Compound & Theory & Remark & Electronic reaction energy [eV] & Reaction free energy with each gas at 1 bar (200 °C) [eV] & Reaction free energy with each gas at 1 bar (300 °C) [eV] & Reaction free energy with each gas at 1 bar (400 °C) [eV] \\
\hline
reaction RhCl(PF3)2(g) + O2(g) → Rh(s) + 2 POF3(g) + 1/2 Cl2(g) & optB88-vdW//rev-vdW-DF2 & this method missed its lab check, putting depositions too far uphill & -4.75 & -4.85 & -4.86 & -4.88 \\
reaction MoCp(CO)2(NO)(g) + 11/3 O3(g) → Mo(s) + 7 CO2(g) + 5/2 H2(g) + 1/2 N2(g) & RPBE//rev-vdW-DF2 & this method missed its lab check, putting depositions too far uphill & -28.95 & -32.33 & -32.98 & -33.62 \\
reaction Ir(CH2CHCHCH2)Cp(g) + N2H4(g) → Ir(s) + 9/2 C2H2(g) + 3 H2(g) + N2(g) & optB88-vdW//rev-vdW-DF2 & this method missed its lab check, putting depositions too far uphill & 8.20 & 2.48 & 1.50 & 0.51 \\
reaction Ru(CH3)Cp(CO)2(g) + CH3CH2OH(g) → Ru(s) + CpH(g) + CH3CHO(g) + 2 CO(g) + CH4(g) & rev-vdW-DF2 & this method missed its lab check, putting depositions too far uphill & 1.84 & -0.50 & -0.93 & -1.35 \\
the reaction MoO2Cl2(g) + 5 SiH3N(CH3)2(g) → MoSi2(s) + 5 CH3NCH2(g) + SiCl2(g) + 2 SiO(g) + 10 H2(g) & RPBE//rev-vdW-DF2 & this method missed its lab check, putting depositions too far uphill & 7.92 & -0.58 & -2.08 & -3.60 \\